DFT results

Within DFT-PBEsol, the ordered Si₀.₅Ge₀.₅ (010) surface (P2₁/m, No. 11) (5.9 Å layer with hydrogen surface passivation) is found to have a VBM depth below vacuum of 4.67 eV.